Au2HgSiS2Se2 in Fmm2 by r2SCAN meta-GGA (remark: without LO-TO splitting) => highest phonon wavenumber at q = 0 (without LO–TO splitting) 468 cm-1